At the EAM (force field) level, AlFe2Ti in P4/mmm (biaxially strained by -2.25% in the (100) plane, cell otherwise fixed) shows a frequency of the lowest Γ-point optical mode (negative values denote imaginary frequencies) of 185.3 cm-1. According to LDA, AuCs5O2Se in P4/mmm has a frequency of the lowest Γ-point optical mode (negative values denote imaginary frequencies) of 18.51 cm-1. At the SevenNet-0 (machine-learned potential) level, HfPbLa2O6 in R3 shows a frequency of the lowest Γ-point optical mode (negative values denote imaginary frequencies) of 69.17 cm-1. According to r2SCAN, AlPt2Pd in P4/mmm has a frequency of the lowest Γ-point optical mode (negative values denote imaginary frequencies) of 94.30 cm-1. At the SevenNet-0 (machine-learned potential) level, Al4CuCoW2 in R-3m shows a frequency of the lowest Γ-point optical mode (negative values denote imaginary frequencies) of -76.00 cm-1. At the EAM (force field) level, AlMoCo7Ta3 in P3m1 shows a frequency of the lowest Γ-point optical mode (negative values denote imaginary frequencies) of 33.43 cm-1. At the r2SCAN level, PbCdCu2S3Te in Cm shows a frequency of the lowest Γ-point optical mode (negative values denote imaginary frequencies) of 53.98 cm-1. At the SevenNet-l3i5 (machine-learned potential) level, Mg3Zn3Se2Te4 in Cm shows a frequency of the lowest Γ-point optical mode (negative values denote imaginary frequencies) of 40.83 cm-1. According to HSE06, TaNi7 in P-6m2 (remark: doubtful: a missing or small moment may come from starting with too little spin, or none) has a frequency of the lowest Γ-point optical mode (negative values denote imaginary frequencies) of 103.0 cm-1. According to MACE-MPA-0 (machine-learned potential), W2Co4CuNi in P4/nmm has a frequency of the lowest Γ-point optical mode (negative values denote imaginary frequencies) of 73.63 cm-1. According to PET-OMat-S+D3(BJ) (machine-learned potential), GaIn7N5As3 in P3m1 has a frequency of the lowest Γ-point optical mode (negative values denote imaginary frequencies) of 12.49 cm-1. At the r²SCAN+D3(BJ) level, C10H10Cl4N2Pt in C2/m (at 6 GPa) shows a frequency of the lowest Γ-point optical mode (negative values denote imaginary frequencies) of 79.57 cm-1. According to PBEsol, La3ScPt4 in P4/mmm has a frequency of the lowest Γ-point optical mode (negative values denote imaginary frequencies) of 25.57 cm-1. At the PET-MAD-S 1.6 (machine-learned potential) level, Ag2CuAu3 in P3m1 shows a frequency of the lowest Γ-point optical mode (negative values denote imaginary frequencies) of 26.68 cm-1. At the PET-OMat-S (machine-learned potential) level, CuPdRhZr in Pmmm shows a frequency of the lowest Γ-point optical mode (negative values denote imaginary frequencies) of 137.3 cm-1. At the AM05 level, MgGaF5 in P-1 shows a frequency of the lowest Γ-point optical mode (negative values denote imaginary frequencies) of -142.8 cm-1. At the MACE-MPA-0 (machine-learned potential) level, GaMn4Ge3 in R3 shows a frequency of the lowest Γ-point optical mode (negative values denote imaginary frequencies) of 101.2 cm-1. At the SevenNet-l3i5 (machine-learned potential) level, AlScY2O6 in R-3 (uniaxial ε_[0001] = +1.6%, ε⊥ = 0) shows a frequency of the lowest Γ-point optical mode (negative values denote imaginary frequencies) of 111.2 cm-1. According to vdW-DF-C09, CaS2 in Pa-3 has a frequency of the lowest Γ-point optical mode (negative values denote imaginary frequencies) of 42.74 cm-1. According to SevenNet-0 (machine-learned potential), In5La4Te13 in Pbam has a frequency of the lowest Γ-point optical mode (negative values denote imaginary frequencies) of -28.81 cm-1. According to SevenNet-0 (machine-learned potential), Be4CsAs2P in C2/m has a frequency of the lowest Γ-point optical mode (negative values denote imaginary frequencies) of 48.66 cm-1. At the MACE-MPA-0 (machine-learned potential) level, Al4Cu3Ru in P4/mmm shows a frequency of the lowest Γ-point optical mode (negative values denote imaginary frequencies) of 85.71 cm-1. According to PET-OMat-S (machine-learned potential), Pb2CuBa in Cmcm has a frequency of the lowest Γ-point optical mode (negative values denote imaginary frequencies) of 18.49 cm-1. According to SevenNet-0 (machine-learned potential), Bi2Ca5O2 in P4/mmm has a frequency of the lowest Γ-point optical mode (negative values denote imaginary frequencies) of 51.98 cm-1. At the rVV10 level, C22H25Br2NO2S2Pb in P-1 shows a frequency of the lowest Γ-point optical mode (negative values denote imaginary frequencies) of 19.60 cm-1. At the SevenNet-l3i5 (machine-learned potential) level, Cu7Co5 in Cmmm shows a frequency of the lowest Γ-point optical mode (negative values denote imaginary frequencies) of 75.69 cm-1. At the LDA level, Al4Au3Ru in P4/mmm shows a frequency of the lowest Γ-point optical mode (negative values denote imaginary frequencies) of 19.59 cm-1. At the PET-OMat-S (machine-learned potential) level, Al3NiCuIrSc3 in P-62m shows a frequency of the lowest Γ-point optical mode (negative values denote imaginary frequencies) of 79.00 cm-1. At the SevenNet-0 (machine-learned potential) level, Au2Ta in Cmmm shows a frequency of the lowest Γ-point optical mode (negative values denote imaginary frequencies) of 38.35 cm-1. According to SevenNet-l3i5 (machine-learned potential), CoAu4Zr5 in P4/mmm has a frequency of the lowest Γ-point optical mode (negative values denote imaginary frequencies) of 18.79 cm-1. According to PBEsol, PtBaTeS6 in P312 has a frequency of the lowest Γ-point optical mode (negative values denote imaginary frequencies) of 57.08 cm-1. According to r²SCAN+rVV10, C12H4I4O2S4 in P-1 has a frequency of the lowest Γ-point optical mode (negative values denote imaginary frequencies) of 36.31 cm-1.